First-principles data

Crystal  Space group  Case  Method  Remark  Result
(010)-oriented BeS2Zn surface  Pmn21  14.5 Å slab  HSE  -  computed VBM–CBM gap 3.91 eV
(11-20)-oriented Au2Pd surface  R-3m  4.3 Å slab  GGA-PBEsol  doubtful  DOS near EF (about ±0.2 eV) 0.716 states/eV per atom
As8Ga3In5  Pmm2  Sn substituting for As (Sn_{As}) (site 1 of 6), 1 in every 16 substituted  r²SCAN  doubtful  substitutional energy 1.61 eV
Au4Sn3  I-43d  -  HSE12  -  DOS near EF (about ±0.4 eV) 0.302 states/eV per atom
K2O4PTl  Imm2  -  LDA  doubtful  orientationally averaged effective hole mass (harmonic average) 1.454 m0
NiAs-type AlAs  -  -  HSEsol  -  DOS near EF (about ±0.4 eV) 0.149 states/eV per atom
ilmenite-type O3SnZn  R-3  Au substituting for Zn (Au_{Zn}), 1 in every 8 substituted  r²SCAN  -  total magnetic moment per cell 1 Bohr magnetons; maximum site-projected spin moment 0.546 Bohr magnetons
GaMoO4F  P4/nmm  -  GGA-PBEsol  -  orientationally averaged effective hole mass (harmonic average) 2.340 m0; Voigt–Reuss–Hill shear modulus 47.24 GPa; Hill Young's modulus EH 122.8 GPa; elastic stiffness constant C11 220.6 GPa; elastic stiffness constant C12 77.22 GPa
CoInZnZr  F-43m  neutral In on the Zn site (In_{Zn}), 32-atom host supercell  r²SCAN  -  DOS near EF (about ±0.4 eV) 0.330 states/eV per atom
SiY3  -  film, in (010) orientation,, ca. 14 Å thick, outermost yttrium exchanged for lutetium  HSE  -  computed VBM–CBM gap 0.00 eV
(10-11)-oriented Mo2TaW2 surface  R-3m  11.2 Å slab  HSE  doubtful: it includes the strain energy of another functional's geometry  specific surface energy 3.97 J m⁻²
CdSSeZn  Pm  neutral Zn self-interstitial (Zn_{i}), 32-atom host supercell  MS1  -  computed energy separation between the highest filled and lowest empty states 0.258 eV
(111)-oriented Pd3V surface  Pm-3m  4.4 Å slab  GGA-PBEsol  -  specific surface energy 1.78 J m⁻²
Ag5InZn  P4/mmm  Si substituting for In (Si_{In}), 1 in every 4 substituted  r2SCAN+rVV10  -  DOS near EF (about ±0.4 eV) 0.316 states/eV per atom
A15 GeNb3  Pm-3n  Ti substituting for Ge (Ti_{Ge}), 1 in every 8 substituted  HSE  doubtful: it includes the strain energy of another functional's geometry  substitutional energy 0.81 eV
NiPb3Y5  P63/mcm  neutral Ni vacancy (V_{Ni}), 36-site supercell, all Δμ = 0 relative to the elemental phases  BLYP  doubtful: it includes the strain energy of another functional's geometry  defect formation enthalpy ΔHf 0.43 eV
Sc4Ni6Sn3Ge  Pm  -  MACE-MPA-0 (machine-learned potential)  -  bulk modulus B 117 GPa
Ag5Au5Ba2  Pmmm  -  MS-PBEl  -  DOS near EF (about ±0.4 eV) 0.389 states/eV per atom
(100)-oriented Cl4Cu2KTl surface  I222  11.0 Å slab  MACE-MPA-0 (machine-learned potential)  -  specific surface energy 0.09 J m⁻²
YNbSi  P4/nmm  Ta substituting for Nb, 1 in 8  LDA  -  DOS near EF (about ±0.4 eV) 0.821 states/eV per atom
Ga3VZn3  R-3m  -  PET-MAD-S 1.6 (machine-learned potential)  -  enthalpy of formation -0.13 eV atom⁻¹
AgLa5Sn2  I4/mmm  -  r²SCAN  -  DOS near EF (about ±0.4 eV) 1.024 states/eV per atom
Sc2SbS  R3m  (11-20) surface, 5.6 Å film  mBEEF  -  electron work function 3.92 eV
CaCo2PSi  I4mm  -  r²SCAN  -  DOS near EF (about ±0.2 eV) 0.535 states/eV per atom
MoNbS2Se2  Cm  atomically thin sheet, 1L  rVV10  doubtful  electron work function 5.62 eV
WMo3Se4Te4  Cm  sheet, 3 layers  HLE16  doubtful  electron affinity 6.67 eV
AlHf2Pt2Sb  Fdd2  neutral Sb on the Al site (Sb_{Al}), 24-site supercell, all Δμ = 0 relative to the elemental phases  HSE  doubtful: it includes the strain energy of another functional's geometry  defect formation enthalpy ΔHf 2.12 eV
Ni2SnY5  Fmmm  neutral Sn vacancy (V_{Sn}), 32-atom host supercell  AM05  -  DOS near EF (about ±0.4 eV) 1.079 states/eV per atom
(100)-oriented BO2SeY surface  Cmc21  8.4 Å slab  HSE  -  mean nearest-neighbour distance 1.823 angstrom; distance between the top and bottom atomic planes of the slab 6.304 angstrom; minimum interatomic distance 1.319 angstrom
antiperovskite CNi3Zn  -  Al substituting for Zn (Al_{Zn}), 1 in every 8 substituted  optB86b-vdW  doubtful: it includes the strain energy of another functional's geometry  substitutional energy -0.88 eV
Ca2GaIn5  I4/mmm  -  r2SCAN+rVV10+SOC  -  DOS near EF (about ±0.4 eV) 0.460 states/eV per atom
ScPtGe  Pnma  neutral Sc interstitial, 24-atom cell, from the pure elements  HSE  doubtful: it includes the strain energy of another functional's geometry  defect formation enthalpy ΔHf 2.37 eV